monoclinic Al2GaN4Sc [No. 8], +1.6% biaxial strain in the (010) plane
functional: PBEsol
volume: 12.0 Å^3/atom

tetragonal GeS2 [No. 137], -4.5% biaxial strain in the (001) plane
functional: MS2
calculated E_gap: 1.88 eV
measured: unstrained GeS2 (phase not stated): band gap 3.4 eV